| compound | case | functional | remark | initial-state part of the F 1s shift (relative to F bonded to Cl in gaseous ClF3, a mean over 3 such atoms) [eV] |
|---|---|---|---|---|
| hydroxylated hexagonal La2O3(0001) surface at a coverage of 10.0 OH nm⁻² | F atom (bonded to 3 La of the surface) of reacted ClF3 (split into ClF2 (on La) and F (on La)), surface coverage 0.83 nm⁻² | r²SCAN ΔSCF on r²SCAN+rVV10 geometries | not checked against measurements; one of several forms of this termination; the surface is metastable, as it has a lower form; other products may be lower | -4.29 |